Calculated properties

| Formula | Space group | System | Method | Remark | log10 of the equilibrium concentration of dissolved O in atoms per host atom at 100 °C | log10 of the equilibrium concentration of dissolved O in atoms per host atom at 400 °C | log10 of the equilibrium concentration of dissolved O in atoms per host atom at 800 °C |
|---|---|---|---|---|---|---|---|
| CoSi | P213, No. 198 | point defect O_i, P_O2 = 1 bar, solid solution only, compounds not considered | r2SCAN meta-GGA | not checked against measurements | -21.9 | -14.3 | -10.7 |